Calculated properties

crystal, symmetry, case, theory, remark, result
palladium zinc selenide (Pd₅ZnSe), P4/mmm, -, DFT (r2SCAN), -, density of states within about 0.2 eV of the Fermi level 0.271 states/eV per atom
TiSiO₄, I4₁md, -, SOGGA, -, formation energy -2.87 eV/atom
Mg-Pd compound Mg₅Pd, P4/mmm, -, WC, -, calculated band gap 0.00 eV
strontium rhodium silicide (SrRhSi₆), P4/mmm, on the lattice of SrRhAl6, hybrid DFT (HSE06), "doubtful: a control may not isolate what it is meant to, or may not be quite as described", density of states within about 0.2 eV of the Fermi level 0.192 states/eV per atom